Simulation summary

| Crystal | Space group | Functional | Result |
|---|---|---|---|
| C14H10ClN3Pt | C2/c, No. 15 | r2SCAN+rVV10 | electron density of states mass 6.8 m_e; effective density of conduction states at 300 K 4.4e+20 per cm³; distance to the next conduction band 0.00 eV; hole mass 8.0 m_e; hole density of states mass 10 m_e; effective density of valence states at 300 K 8e+20 per cm³ |
| CsKAl2Cl8 | R-3 | r2SCAN+rVV10 | electron density of states mass 0.44 m_e; effective density of conduction states at 300 K 7.4e+18 per cm³; distance to the next conduction band 1.35 eV; hole mass 9.6 m_e; hole density of states mass 14 m_e; effective density of valence states at 300 K 1.3e+21 per cm³ |
| Cl5Fr2Tl3 | C2/m, No. 12 | r2SCAN+rVV10 | electron density of states mass 1.6 m_e; effective density of conduction states at 300 K 5.2e+19 per cm³; distance to the next conduction band 0.31 eV; hole mass 2.8 m_e; hole density of states mass 4.8 m_e; effective density of valence states at 300 K 2.7e+20 per cm³ |
| HO3PTl | P21/c, No. 14 | r2SCAN meta-GGA | electron density of states mass 1.8 m_e; effective density of conduction states at 300 K 6.3e+19 per cm³; distance to the next conduction band 0.19 eV; hole mass 1.9 m_e; hole density of states mass 3.0 m_e; effective density of valence states at 300 K 1.3e+20 per cm³ |
| fluoroperovskite cesium calcium fluoride | - | r2SCAN meta-GGA | electron density of states mass 0.46 m_e; effective density of conduction states at 300 K 7.7e+18 per cm³; distance to the next conduction band 0.75 eV; hole mass 7.0 m_e; hole density of states mass 25 m_e; effective density of valence states at 300 K 3.1e+21 per cm³ |
| Ag3F6I2Nb | C2/m, No. 12 | r2SCAN meta-GGA | electron density of states mass 8.5 m_e; effective density of conduction states at 300 K 6.2e+20 per cm³; distance to the next conduction band 0.01 eV; hole mass 1.1 m_e; hole density of states mass 1.4 m_e; effective density of valence states at 300 K 4.4e+19 per cm³ |
| Ba3YMo2O9 | Cm | r2SCAN+U | electron density of states mass 5.3 m_e; effective density of conduction states at 300 K 3.1e+20 per cm³; distance to the next conduction band of its spin 0.02 eV; hole mass 1.9 m_e; hole density of states mass 3.8 m_e; effective density of valence states at 300 K 1.9e+20 per cm³ |
| Ba3Fe2O9Ti | P-3m1, No. 164 | r2SCAN+U | electron density of states mass 6.1 m_e; effective density of conduction states at 300 K 3.8e+20 per cm³; distance to the next conduction band of its spin 0.31 eV; distance to the conduction bottom of the other spin 0.71 eV; hole mass 3.0 m_e; hole density of states mass 1.9 m_e |